DFT results

| crystal | space group | case | functional | d<sub>min</sub>(H–X) in bulk, X = any neighboring atom, charge state +1 [Å] | Löwdin charge of H in the bulk, charge state +1 [e] |
|---|---|---|---|---|---|
| ZnO | P63mc | interstitial H at the threading screw (c-type) dislocation, Burgers vector [0001], line along [0001], lowest core structure found, one defect per 10.4 Å of line | r2SCAN meta-GGA | 0.960 | 0.33 |